Relaxed structures from a DFT study of Ag substituting for Al at the Σ5 (310)[001] symmetric tilt grain boundary in L12 Al3Sc

They can include metastable forms and reference structures, such as a clean host or a free molecule. Learned potentials proposed many of the starting structures, and made any amorphous part.

A periodic cell (AgAl131Sc44), relaxed in r2SCAN with the first 24 atoms held:
176
Lattice="8.1732 0 0 4.0866 12.923 0 0 0 29.1493" pbc="T T T"
Al 3.065 8.679 0.652
Al 7.152 8.679 0.652
Al 3.065 2.18 0.864
Al 7.152 2.18 0.864
Al 1.022 0.281 1.239
Al 5.108 0.281 1.239
Al 5.108 6.674 1.205
Al 9.195 6.674 1.205
Al 3.065 4.714 1.862
Al 7.152 4.714 1.862
Sc 7.152 11.267 1.947
Sc 11.238 11.267 1.947
Al 3.065 8.885 27.265
Al 7.152 8.885 27.265
Al 3.065 2.257 27.366
Al 7.152 2.257 27.366
Sc 5.108 10.694 28.375
Sc 9.195 10.694 28.375
Al 7.152 12.734 28.604
Al 11.238 12.734 28.604
Sc 5.108 3.984 28.725
Sc 9.195 3.984 28.725
Al 3.065 6.12 28.768
Al 7.152 6.12 28.768
Al 5.108 9.311 2.432
Al 9.195 9.31 2.433
Al 1.022 2.918 2.503
Al 5.109 2.919 2.503
Sc 3.066 7.356 3.217
Sc 7.152 7.356 3.217
Al 3.065 0.919 3.255
Al 7.152 0.919 3.255
Al 5.108 5.427 3.851
Al 9.195 5.427 3.851
Al 5.107 11.905 3.851
Al 9.194 11.905 3.851
Sc 3.066 3.515 4.536
Sc 7.152 3.515 4.536
Al 7.151 9.946 4.489
Al 11.237 9.946 4.489
Al 5.108 8.011 5.148
Al 9.195 8.011 5.148
Al 1.022 1.561 5.154
Al 5.109 1.562 5.153
Al 3.064 6.077 5.815
Al 7.151 6.077 5.815
Sc 7.15 12.54 5.787
Sc 11.237 12.54 5.788
Al 5.108 10.593 6.436
Al 9.195 10.592 6.436
Al 5.108 4.146 6.47
Al 9.195 4.146 6.47
Al 3.065 2.198 7.109
Al 7.15 2.198 7.109
Sc 3.064 8.65 7.109
Sc 7.15 8.65 7.109
Al 1.02 0.264 7.731
Al 5.107 0.262 7.732
Al 5.107 6.714 7.746
Al 9.194 6.713 7.747
Sc 3.064 4.777 8.422
Sc 7.149 4.777 8.422
Al 7.149 11.238 8.368
Al 11.237 11.238 8.368
Al 5.106 9.283 9.046
Al 9.193 9.286 9.042
Al 1.02 2.837 9.064
Al 5.106 2.839 9.068
Sc 3.065 0.884 9.672
Sc 7.147 0.884 9.672
Al 3.06 7.348 9.744
Al 7.154 7.348 9.744
Al 5.106 11.891 10.302
Al 9.193 11.888 10.304
Al 9.192 5.442 10.372
Al 5.106 5.456 10.366
Sc 7.15 9.945 10.912
Sc 11.236 9.944 10.911
Al 3.052 3.431 11.023
Al 7.161 3.431 11.023
Al 1.021 1.514 11.643
Al 5.107 1.515 11.65
Al 5.106 8.052 11.768
Al 9.192 8.053 11.775
Al 7.151 12.466 12.317
Al 11.234 12.466 12.317
Sc 3.062 6.021 12.36
Sc 7.153 6.021 12.361
Al 5.106 4.038 12.7
Al 9.194 4.018 12.721
Al 5.106 10.661 12.788
Al 9.193 10.653 12.791
Sc 3.075 2.207 13.799
Sc 7.138 2.207 13.8
Al 1.02 0.179 14.018
Al 5.106 0.171 14.025
Al 5.109 6.779 14.205
Al 9.195 6.804 14.201
Sc 3.07 8.943 14.155
Sc 7.145 8.942 14.154
Al 5.11 4.237 15.237
Ag 9.195 4.314 15.203
Al 5.107 10.744 15.443
Al 9.193 10.738 15.441
Al 3.059 6.244 15.789
Al 7.158 6.244 15.79
Al 7.154 12.646 15.816
Al 11.236 12.645 15.816
Al 5.111 8.212 16.435
Al 9.196 8.213 16.437
Sc 1.02 1.64 16.497
Sc 5.109 1.667 16.515
Al 3.038 3.626 16.981
Al 7.178 3.627 16.983
Al 7.152 10.013 17.081
Al 11.236 10.012 17.079
Sc 5.108 5.575 17.795
Sc 9.195 5.596 17.831
Al 5.108 12.013 17.83
Al 9.194 12.012 17.829
Al 3.064 1.028 18.419
Al 7.154 1.028 18.42
Al 3.068 7.5 18.43
Al 7.149 7.5 18.43
Al 1.022 2.983 19.054
Al 5.109 2.986 19.053
Sc 5.108 9.415 19.112
Sc 9.194 9.414 19.115
Al 3.065 4.912 19.72
Al 7.151 4.912 19.721
Al 7.151 11.366 19.729
Al 11.237 11.366 19.729
Sc 1.023 0.386 20.363
Sc 5.109 0.389 20.359
Al 5.108 6.848 20.39
Al 9.195 6.85 20.399
Al 3.062 2.333 21.008
Al 7.154 2.332 21.008
Al 3.066 8.783 21.048
Al 7.152 8.782 21.048
Sc 5.108 4.271 21.68
Sc 9.195 4.272 21.686
Al 5.109 10.726 21.684
Al 9.196 10.727 21.684
Al 3.066 6.207 22.321
Al 7.151 6.207 22.322
Al 7.152 12.661 22.307
Al 11.238 12.661 22.307
Al 1.022 1.684 22.944
Al 5.108 1.684 22.942
Sc 5.109 8.145 22.999
Sc 9.196 8.143 22.999
Al 3.066 3.634 23.618
Al 7.152 3.634 23.618
Al 7.153 10.082 23.643
Al 11.239 10.082 23.643
Sc 5.109 12.034 24.25
Sc 9.196 12.035 24.249
Al 5.108 5.568 24.317
Al 9.195 5.568 24.32
Al 3.066 1.028 24.877
Al 7.153 1.028 24.877
Al 3.067 7.46 24.939
Al 7.153 7.46 24.939
Sc 1.022 2.968 25.486
Sc 5.108 2.968 25.485
Al 5.108 9.487 25.591
Al 9.195 9.487 25.59
Al 7.151 11.404 26.226
Al 11.238 11.404 26.226
Al 3.066 4.862 26.34
Al 7.151 4.862 26.34
Al 1.021 0.447 26.896
Al 5.108 0.448 26.897
Sc 5.108 6.9 26.943
Sc 9.195 6.901 26.944

A slab (AgAl131Sc44), relaxed in r2SCAN with the first 24 atoms held:
176
Lattice="8.1732 0 0 4.0866 12.923 0 0 0 42.1" pbc="T T F"
Al 3.065 2.261 19.645
Al 7.152 2.261 19.645
Al 3.065 8.894 19.55
Al 7.152 8.894 19.55
Sc 5.108 10.706 20.662
Sc 9.195 10.706 20.662
Al 7.152 12.741 20.888
Al 11.238 12.741 20.888
Sc 5.108 3.992 20.997
Sc 9.195 3.992 20.997
Al 3.065 6.126 21.046
Al 7.152 6.126 21.046
Al 3.065 8.679 22.084
Al 7.152 8.679 22.084
Al 3.065 2.187 22.296
Al 7.152 2.187 22.296
Al 5.108 6.667 22.637
Al 9.195 6.667 22.637
Al 1.022 0.276 22.675
Al 5.108 0.276 22.675
Al 3.065 4.716 23.289
Al 7.152 4.716 23.289
Sc 7.152 11.261 23.374
Sc 11.238 11.261 23.374
Al 5.114 6.758 6.499
Al 9.192 6.756 6.5
Sc 3.066 8.935 6.64
Sc 7.153 8.974 6.649
Al 5.102 4.305 7.483
Al 9.2 4.305 7.481
Al 5.074 10.833 7.562
Al 9.234 10.836 7.557
Al 7.153 12.471 8.043
Al 3.068 6.336 8.175
Al 7.154 6.332 8.171
Ag 11.24 12.414 8.24
Sc 1.052 1.655 8.604
Sc 5.082 1.653 8.607
Al 5.116 8.264 8.772
Al 9.185 8.265 8.771
Al 3.064 3.65 9.295
Al 7.151 3.635 9.273
Al 7.154 10.044 9.404
Al 11.241 9.986 9.417
Sc 5.114 5.612 10.135
Sc 9.192 5.612 10.134
Al 5.149 11.992 10.058
Al 9.157 11.991 10.059
Al 3.066 1.024 10.608
Al 7.153 1.03 10.592
Al 3.067 7.52 10.747
Al 7.153 7.528 10.744
Al 1.015 2.973 11.283
Al 5.12 2.972 11.284
Sc 5.106 9.426 11.464
Sc 9.201 9.424 11.464
Al 3.067 4.886 12.008
Al 7.153 4.889 12.007
Al 7.153 11.375 11.999
Al 11.24 11.387 11.988
Sc 1.023 0.39 12.604
Sc 5.11 0.389 12.604
Al 5.109 6.843 12.704
Al 9.199 6.843 12.704
Al 3.066 2.329 13.251
Al 7.153 2.329 13.257
Al 3.065 8.793 13.366
Al 7.152 8.793 13.36
Sc 5.11 4.256 13.962
Sc 9.196 4.255 13.961
Al 5.106 10.741 13.976
Al 9.201 10.741 13.976
Al 3.066 6.201 14.621
Al 7.153 6.197 14.623
Al 7.153 12.674 14.572
Al 11.24 12.675 14.573
Al 1.023 1.684 15.21
Al 5.108 1.684 15.209
Sc 5.11 8.148 15.291
Sc 9.196 8.148 15.291
Al 3.066 3.632 15.897
Al 7.153 3.631 15.896
Al 7.153 10.091 15.928
Al 11.24 10.09 15.931
Sc 5.109 12.043 16.53
Sc 9.197 12.043 16.53
Al 5.109 5.567 16.606
Al 9.195 5.567 16.606
Al 7.152 1.034 17.149
Al 3.065 1.033 17.151
Al 3.065 7.461 17.227
Al 7.152 7.461 17.226
Sc 1.023 2.967 17.765
Sc 5.109 2.968 17.765
Al 5.109 9.496 17.877
Al 9.195 9.496 17.878
Al 7.153 11.413 18.507
Al 11.24 11.413 18.507
Al 3.066 4.866 18.621
Al 7.153 4.866 18.621
Al 1.022 0.454 19.177
Al 5.109 0.454 19.177
Sc 5.109 6.91 19.225
Sc 9.195 6.91 19.224
Al 1.021 2.923 23.929
Al 5.107 2.923 23.929
Al 5.109 9.308 23.864
Al 9.196 9.308 23.864
Sc 3.065 7.354 24.644
Sc 7.152 7.354 24.644
Al 3.064 0.916 24.686
Al 7.151 0.916 24.686
Al 5.108 5.43 25.287
Al 9.194 5.43 25.287
Al 5.109 11.904 25.281
Al 9.196 11.904 25.281
Al 7.152 9.946 25.919
Al 11.239 9.946 25.919
Sc 3.063 3.516 25.958
Sc 7.15 3.516 25.958
Al 1.021 1.565 26.587
Al 5.107 1.565 26.587
Al 5.108 8.013 26.576
Al 9.195 8.013 26.576
Al 3.064 6.08 27.248
Al 7.15 6.08 27.248
Sc 7.152 12.542 27.221
Sc 11.239 12.541 27.222
Al 5.107 4.147 27.904
Al 9.194 4.147 27.904
Al 5.108 10.598 27.869
Al 9.194 10.598 27.869
Al 3.064 2.209 28.545
Al 7.151 2.209 28.544
Sc 3.065 8.655 28.533
Sc 7.152 8.655 28.533
Al 1.022 0.278 29.17
Al 5.109 0.278 29.17
Al 5.108 6.728 29.181
Al 9.194 6.728 29.181
Al 7.152 11.251 29.813
Al 11.239 11.251 29.813
Sc 3.064 4.792 29.867
Sc 7.151 4.792 29.867
Al 1.022 2.851 30.499
Al 5.109 2.851 30.499
Al 5.108 9.302 30.47
Al 9.195 9.302 30.47
Sc 3.065 0.908 31.115
Sc 7.152 0.908 31.115
Al 3.065 7.377 31.182
Al 7.151 7.377 31.182
Al 5.109 11.908 31.744
Al 9.195 11.908 31.744
Al 5.108 5.423 31.835
Al 9.195 5.423 31.835
Sc 7.152 9.975 32.37
Sc 11.239 9.975 32.37
Al 3.064 3.473 32.479
Al 7.151 3.473 32.479
Al 1.022 1.522 33.118
Al 5.109 1.522 33.118
Al 5.107 8.035 33.091
Al 9.194 8.035 33.09
Sc 3.064 6.077 33.78
Sc 7.151 6.077 33.78
Al 7.152 12.478 33.858
Al 11.238 12.478 33.858
Al 5.108 4.104 34.298
Al 9.195 4.104 34.297
Al 5.11 10.726 34.256
Al 9.197 10.726 34.256
Sc 3.064 2.19 35.086
Sc 7.151 2.19 35.086
Al 1.02 0.214 35.594
Al 5.106 0.214 35.594

A slab (AgAl131Sc44), relaxed in r2SCAN with the first 24 atoms held:
176
Lattice="8.1732 0 0 4.0866 12.923 0 0 0 42.1" pbc="T T F"
Al 3.065 2.261 19.645
Al 7.152 2.261 19.645
Al 3.065 8.894 19.55
Al 7.152 8.894 19.55
Sc 5.108 10.706 20.662
Sc 9.195 10.706 20.662
Al 7.152 12.741 20.888
Al 11.238 12.741 20.888
Sc 5.108 3.992 20.997
Sc 9.195 3.992 20.997
Al 3.065 6.126 21.046
Al 7.152 6.126 21.046
Al 3.065 8.679 22.084
Al 7.152 8.679 22.084
Al 3.065 2.187 22.296
Al 7.152 2.187 22.296
Al 5.108 6.667 22.637
Al 9.195 6.667 22.637
Al 1.022 0.276 22.675
Al 5.108 0.276 22.675
Al 3.065 4.716 23.289
Al 7.152 4.716 23.289
Sc 7.152 11.261 23.374
Sc 11.238 11.261 23.374
Al 5.109 6.772 6.489
Al 9.196 6.872 6.509
Sc 3.08 8.992 6.642
Sc 7.14 8.991 6.642
Al 5.105 4.301 7.468
Ag 9.196 4.436 7.623
Al 5.111 10.843 7.558
Al 9.198 10.845 7.564
Al 3.072 6.358 8.145
Al 7.148 6.355 8.145
Al 7.151 12.487 8.063
Al 11.242 12.489 8.06
Sc 1.023 1.589 8.65
Sc 5.11 1.635 8.605
Al 5.108 8.282 8.772
Al 9.192 8.279 8.781
Al 3.078 3.626 9.265
Al 7.136 3.627 9.265
Al 7.151 10.044 9.415
Al 11.244 10.043 9.416
Sc 5.109 5.627 10.114
Sc 9.196 5.625 10.132
Al 5.108 11.983 10.062
Al 9.195 11.995 10.058
Al 3.075 1.021 10.612
Al 7.145 1.018 10.61
Al 3.067 7.524 10.755
Al 7.154 7.525 10.754
Al 1.024 2.972 11.278
Al 5.111 2.974 11.278
Sc 5.11 9.427 11.474
Sc 9.196 9.422 11.461
Al 3.067 4.895 11.999
Al 7.151 4.895 11.999
Al 7.155 11.377 11.999
Al 11.237 11.377 11.999
Sc 1.022 0.388 12.597
Sc 5.11 0.388 12.606
Al 5.11 6.843 12.7
Al 9.197 6.851 12.716
Al 3.067 2.33 13.254
Al 7.151 2.33 13.254
Al 3.064 8.792 13.367
Al 7.153 8.793 13.366
Sc 5.109 4.261 13.958
Sc 9.196 4.256 13.954
Al 5.11 10.741 13.979
Al 9.196 10.742 13.975
Al 3.066 6.2 14.618
Al 7.154 6.2 14.619
Al 7.152 12.675 14.574
Al 11.24 12.675 14.575
Al 1.022 1.685 15.209
Al 5.109 1.686 15.209
Sc 5.109 8.146 15.29
Sc 9.197 8.15 15.296
Al 3.065 3.63 15.894
Al 7.153 3.63 15.894
Al 7.151 10.091 15.931
Al 11.24 10.091 15.931
Sc 5.109 12.044 16.532
Sc 9.196 12.044 16.532
Al 5.109 5.565 16.605
Al 9.196 5.565 16.604
Al 3.065 1.034 17.149
Al 7.152 1.034 17.15
Al 3.066 7.46 17.228
Al 7.151 7.461 17.228
Sc 1.022 2.968 17.764
Sc 5.109 2.966 17.762
Al 5.109 9.495 17.878
Al 9.195 9.496 17.878
Al 7.153 11.414 18.508
Al 11.239 11.414 18.509
Al 3.067 4.865 18.62
Al 7.152 4.865 18.62
Al 1.022 0.454 19.177
Al 5.109 0.455 19.177
Sc 5.109 6.909 19.227
Sc 9.195 6.908 19.227
Al 1.021 2.923 23.929
Al 5.107 2.923 23.929
Al 5.109 9.308 23.864
Al 9.196 9.308 23.864
Sc 3.065 7.354 24.644
Sc 7.152 7.354 24.644
Al 3.064 0.916 24.686
Al 7.151 0.916 24.686
Al 5.108 5.43 25.287
Al 9.194 5.43 25.287
Al 5.109 11.904 25.281
Al 9.196 11.904 25.281
Al 7.152 9.946 25.919
Al 11.239 9.946 25.919
Sc 3.063 3.516 25.959
Sc 7.15 3.516 25.958
Al 1.021 1.565 26.587
Al 5.107 1.565 26.587
Al 5.109 8.013 26.576
Al 9.195 8.013 26.576
Al 3.064 6.08 27.248
Al 7.151 6.08 27.248
Sc 7.152 12.542 27.221
Sc 11.239 12.542 27.221
Al 5.107 4.147 27.904
Al 9.194 4.147 27.904
Al 5.108 10.598 27.869
Al 9.195 10.598 27.869
Al 3.064 2.209 28.544
Al 7.151 2.209 28.544
Sc 3.065 8.656 28.533
Sc 7.152 8.656 28.533
Al 1.022 0.278 29.17
Al 5.109 0.278 29.17
Al 5.108 6.728 29.181
Al 9.195 6.728 29.181
Al 7.152 11.251 29.813
Al 11.239 11.251 29.813
Sc 3.065 4.792 29.867
Sc 7.151 4.792 29.867
Al 1.022 2.851 30.499
Al 5.109 2.851 30.499
Al 5.108 9.302 30.47
Al 9.195 9.302 30.47
Sc 3.065 0.909 31.115
Sc 7.152 0.909 31.115
Al 3.065 7.377 31.182
Al 7.152 7.377 31.182
Al 5.109 11.908 31.744
Al 9.196 11.908 31.744
Al 5.109 5.423 31.834
Al 9.195 5.423 31.834
Sc 7.153 9.975 32.37
Sc 11.239 9.975 32.37
Al 3.064 3.473 32.479
Al 7.151 3.473 32.479
Al 1.022 1.522 33.118
Al 5.109 1.522 33.118
Al 5.107 8.036 33.091
Al 9.194 8.036 33.091
Sc 3.065 6.077 33.779
Sc 7.151 6.077 33.779
Al 7.152 12.478 33.858
Al 11.239 12.478 33.858
Al 5.108 4.104 34.297
Al 9.195 4.104 34.297
Al 5.111 10.726 34.256
Al 9.197 10.726 34.256
Sc 3.065 2.19 35.085
Sc 7.151 2.19 35.085
Al 1.02 0.214 35.594
Al 5.107 0.214 35.594

A slab (AgAl131Sc44), relaxed in r2SCAN with the first 24 atoms held:
176
Lattice="8.1732 0 0 4.0866 12.923 0 0 0 42.1" pbc="T T F"
Al 3.065 2.261 19.645
Al 7.152 2.261 19.645
Al 3.065 8.894 19.55
Al 7.152 8.894 19.55
Sc 5.108 10.706 20.662
Sc 9.195 10.706 20.662
Al 7.152 12.741 20.888
Al 11.238 12.741 20.888
Sc 5.108 3.992 20.997
Sc 9.195 3.992 20.997
Al 3.065 6.126 21.046
Al 7.152 6.126 21.046
Al 3.065 8.679 22.084
Al 7.152 8.679 22.084
Al 3.065 2.187 22.296
Al 7.152 2.187 22.296
Al 5.108 6.667 22.637
Al 9.195 6.667 22.637
Al 1.022 0.276 22.675
Al 5.108 0.276 22.675
Al 3.065 4.716 23.289
Al 7.152 4.716 23.289
Sc 7.152 11.261 23.374
Sc 11.238 11.261 23.374
Al 5.106 6.742 6.517
Al 9.198 6.745 6.517
Sc 3.065 8.916 6.657
Sc 7.151 8.939 6.661
Al 5.096 4.282 7.491
Al 9.206 4.284 7.494
Al 5.1 10.79 7.603
Al 9.205 10.789 7.602
Al 7.152 12.471 8.045
Al 11.239 12.497 8.032
Al 3.066 6.294 8.178
Al 7.153 6.305 8.178
Sc 1.022 1.621 8.603
Sc 5.111 1.622 8.602
Al 5.11 8.242 8.794
Al 9.187 8.242 8.794
Al 3.064 3.626 9.296
Al 7.15 3.627 9.29
Al 7.153 10.038 9.418
Ag 11.238 10.085 9.415
Sc 5.11 5.605 10.14
Sc 9.194 5.606 10.141
Al 5.107 11.991 10.058
Al 9.196 11.991 10.057
Al 3.066 1.013 10.606
Al 7.152 1.021 10.612
Al 3.066 7.544 10.708
Al 7.153 7.515 10.751
Al 1.018 2.967 11.29
Al 5.116 2.966 11.29
Sc 5.131 9.418 11.472
Sc 9.174 9.418 11.472
Al 3.065 4.881 12.007
Al 7.153 4.885 12.013
Al 7.152 11.378 11.999
Al 11.24 11.374 11.969
Sc 1.024 0.388 12.606
Sc 5.108 0.387 12.607
Al 5.107 6.841 12.707
Al 9.199 6.841 12.707
Al 3.065 2.328 13.254
Al 7.152 2.327 13.259
Al 3.065 8.79 13.354
Al 7.151 8.788 13.369
Sc 5.107 4.256 13.966
Sc 9.198 4.257 13.966
Al 5.104 10.738 13.972
Al 9.203 10.737 13.973
Al 3.066 6.199 14.626
Al 7.153 6.196 14.624
Al 7.153 12.673 14.573
Al 11.24 12.673 14.57
Al 1.025 1.684 15.211
Al 5.106 1.684 15.211
Sc 5.108 8.145 15.291
Sc 9.198 8.146 15.291
Al 3.065 3.63 15.899
Al 7.153 3.631 15.898
Al 7.153 10.089 15.931
Al 11.239 10.088 15.928
Sc 5.107 12.042 16.527
Sc 9.198 12.043 16.527
Al 5.109 5.566 16.61
Al 9.195 5.566 16.609
Al 7.152 1.034 17.149
Al 3.065 1.032 17.151
Al 3.065 7.46 17.229
Al 7.152 7.459 17.228
Sc 1.022 2.966 17.765
Sc 5.109 2.966 17.765
Al 5.109 9.495 17.876
Al 9.196 9.495 17.876
Al 7.153 11.413 18.506
Al 11.239 11.413 18.506
Al 3.066 4.866 18.622
Al 7.153 4.866 18.623
Al 1.022 0.452 19.176
Al 5.109 0.453 19.176
Sc 5.109 6.91 19.226
Sc 9.194 6.911 19.227
Al 1.021 2.923 23.929
Al 5.107 2.923 23.929
Al 5.109 9.308 23.863
Al 9.195 9.308 23.864
Sc 3.065 7.354 24.644
Sc 7.151 7.354 24.644
Al 3.064 0.916 24.686
Al 7.151 0.915 24.686
Al 5.108 5.429 25.287
Al 9.194 5.43 25.287
Al 5.109 11.904 25.281
Al 9.196 11.904 25.281
Al 7.152 9.946 25.919
Al 11.239 9.946 25.919
Sc 3.063 3.516 25.958
Sc 7.15 3.516 25.958
Al 1.021 1.565 26.587
Al 5.107 1.565 26.587
Al 5.109 8.013 26.575
Al 9.195 8.013 26.575
Al 3.064 6.08 27.248
Al 7.15 6.08 27.248
Sc 7.152 12.541 27.221
Sc 11.239 12.542 27.221
Al 5.107 4.146 27.903
Al 9.193 4.146 27.903
Al 5.108 10.598 27.869
Al 9.194 10.598 27.869
Al 3.064 2.208 28.544
Al 7.15 2.208 28.544
Sc 3.065 8.655 28.533
Sc 7.151 8.655 28.533
Al 1.022 0.277 29.169
Al 5.109 0.277 29.169
Al 5.108 6.728 29.18
Al 9.194 6.728 29.18
Al 7.152 11.251 29.812
Al 11.239 11.251 29.812
Sc 3.064 4.792 29.866
Sc 7.151 4.792 29.866
Al 1.022 2.85 30.498
Al 5.109 2.85 30.498
Al 5.108 9.302 30.47
Al 9.195 9.302 30.47
Sc 3.065 0.908 31.114
Sc 7.152 0.908 31.114
Al 3.065 7.377 31.181
Al 7.151 7.377 31.181
Al 5.109 11.907 31.743
Al 9.195 11.907 31.743
Al 5.108 5.423 31.834
Al 9.195 5.423 31.834
Sc 7.152 9.974 32.369
Sc 11.239 9.974 32.369
Al 3.064 3.472 32.478
Al 7.151 3.472 32.478
Al 1.022 1.521 33.117
Al 5.109 1.521 33.117
Al 5.107 8.035 33.09
Al 9.194 8.035 33.09
Sc 3.064 6.076 33.778
Sc 7.151 6.076 33.778
Al 7.152 12.477 33.857
Al 11.238 12.477 33.857
Al 5.108 4.103 34.296
Al 9.195 4.103 34.296
Al 5.11 10.726 34.255
Al 9.197 10.726 34.255
Sc 3.064 2.189 35.084
Sc 7.151 2.189 35.084
Al 1.02 0.214 35.593
Al 5.106 0.214 35.593

A slab (AgAl131Sc44), relaxed in r2SCAN with the first 24 atoms held:
176
Lattice="8.1732 0 0 4.0866 12.923 0 0 0 42.1" pbc="T T F"
Al 3.065 2.261 19.645
Al 7.152 2.261 19.645
Al 3.065 8.894 19.55
Al 7.152 8.894 19.55
Sc 5.108 10.706 20.662
Sc 9.195 10.706 20.662
Al 7.152 12.741 20.888
Al 11.238 12.741 20.888
Sc 5.108 3.992 20.997
Sc 9.195 3.992 20.997
Al 3.065 6.126 21.046
Al 7.152 6.126 21.046
Al 3.065 8.679 22.084
Al 7.152 8.679 22.084
Al 3.065 2.187 22.296
Al 7.152 2.187 22.296
Al 5.108 6.667 22.637
Al 9.195 6.667 22.637
Al 1.022 0.276 22.675
Al 5.108 0.276 22.675
Al 3.065 4.716 23.289
Al 7.152 4.716 23.289
Sc 7.152 11.261 23.374
Sc 11.238 11.261 23.374
Al 5.109 6.736 6.501
Al 9.197 6.75 6.492
Sc 3.116 8.941 6.632
Sc 7.105 8.941 6.632
Al 5.108 4.295 7.486
Al 9.195 4.292 7.481
Al 5.111 10.862 7.526
Ag 9.199 10.738 7.759
Al 7.182 12.473 8.015
Al 11.213 12.473 8.014
Al 3.068 6.333 8.168
Al 7.154 6.336 8.167
Sc 1.024 1.61 8.572
Sc 5.111 1.648 8.61
Al 5.108 8.273 8.773
Al 9.194 8.254 8.763
Al 3.061 3.634 9.284
Al 7.155 3.633 9.284
Al 7.112 10.047 9.42
Al 11.284 10.047 9.42
Al 5.11 11.98 10.038
Sc 5.111 5.612 10.135
Sc 9.195 5.617 10.127
Al 9.195 12.013 10.073
Al 3.066 1.011 10.594
Al 7.153 1.011 10.595
Al 3.07 7.53 10.736
Al 7.151 7.531 10.737
Al 1.024 2.965 11.273
Al 5.112 2.971 11.287
Sc 5.11 9.42 11.481
Sc 9.197 9.426 11.455
Al 3.065 4.886 12.004
Al 7.154 4.886 12.004
Al 7.152 11.379 11.993
Al 11.24 11.379 11.993
Sc 1.024 0.39 12.608
Sc 5.109 0.39 12.609
Al 5.111 6.838 12.707
Al 9.197 6.842 12.7
Al 3.066 2.328 13.251
Al 7.154 2.327 13.251
Al 3.063 8.79 13.363
Al 7.154 8.79 13.362
Sc 5.109 4.255 13.964
Sc 9.197 4.252 13.959
Al 5.11 10.74 13.978
Al 9.197 10.739 13.976
Al 3.067 6.197 14.621
Al 7.153 6.197 14.621
Al 7.154 12.672 14.573
Al 11.239 12.673 14.573
Al 1.023 1.683 15.21
Al 5.109 1.682 15.21
Sc 5.11 8.146 15.292
Sc 9.196 8.144 15.29
Al 3.065 3.631 15.896
Al 7.154 3.63 15.896
Al 7.154 10.09 15.929
Al 11.239 10.09 15.929
Sc 5.11 12.042 16.53
Sc 9.196 12.043 16.533
Al 5.109 5.566 16.606
Al 9.196 5.566 16.606
Al 3.065 1.033 17.151
Al 7.152 1.033 17.151
Al 3.065 7.459 17.227
Al 7.153 7.459 17.227
Sc 1.022 2.966 17.764
Sc 5.109 2.967 17.764
Al 5.109 9.494 17.877
Al 9.196 9.494 17.877
Al 7.153 11.413 18.507
Al 11.239 11.413 18.507
Al 3.066 4.866 18.62
Al 7.153 4.866 18.62
Al 1.022 0.454 19.178
Al 5.109 0.454 19.178
Sc 5.109 6.909 19.225
Sc 9.195 6.909 19.226
Al 1.021 2.923 23.929
Al 5.107 2.923 23.929
Al 5.109 9.308 23.863
Al 9.196 9.308 23.864
Sc 3.065 7.354 24.644
Sc 7.152 7.354 24.644
Al 3.064 0.916 24.686
Al 7.151 0.916 24.686
Al 5.108 5.43 25.287
Al 9.194 5.43 25.287
Al 5.109 11.904 25.281
Al 9.196 11.904 25.281
Al 7.152 9.946 25.919
Al 11.239 9.946 25.92
Sc 3.063 3.517 25.958
Sc 7.15 3.516 25.958
Al 1.021 1.566 26.587
Al 5.107 1.566 26.587
Al 5.109 8.013 26.576
Al 9.195 8.013 26.576
Al 3.064 6.08 27.248
Al 7.15 6.08 27.248
Sc 7.152 12.542 27.222
Sc 11.239 12.542 27.222
Al 5.107 4.147 27.904
Al 9.194 4.147 27.904
Al 5.108 10.598 27.87
Al 9.195 10.598 27.869
Al 3.064 2.209 28.545
Al 7.151 2.209 28.545
Sc 3.065 8.656 28.533
Sc 7.152 8.656 28.533
Al 1.022 0.279 29.17
Al 5.109 0.279 29.17
Al 5.108 6.729 29.181
Al 9.195 6.729 29.181
Al 7.152 11.252 29.813
Al 11.239 11.252 29.813
Sc 3.065 4.793 29.867
Sc 7.151 4.793 29.867
Al 1.022 2.852 30.5
Al 5.109 2.852 30.499
Al 5.108 9.303 30.47
Al 9.195 9.303 30.471
Sc 3.065 0.909 31.115
Sc 7.152 0.909 31.115
Al 3.065 7.378 31.182
Al 7.151 7.378 31.182
Al 5.109 11.909 31.744
Al 9.196 11.909 31.744
Al 5.109 5.424 31.835
Al 9.195 5.424 31.835
Sc 7.153 9.976 32.37
Sc 11.239 9.976 32.37
Al 3.064 3.474 32.479
Al 7.151 3.474 32.479
Al 1.022 1.523 33.118
Al 5.109 1.523 33.118
Al 5.107 8.036 33.091
Al 9.194 8.037 33.091
Sc 3.065 6.078 33.78
Sc 7.151 6.078 33.78
Al 7.152 12.479 33.858
Al 11.239 12.479 33.858
Al 5.108 4.105 34.298
Al 9.195 4.105 34.298
Al 5.111 10.728 34.256
Al 9.197 10.728 34.256
Sc 3.065 2.191 35.086
Sc 7.151 2.191 35.086
Al 1.02 0.215 35.594
Al 5.107 0.215 35.594
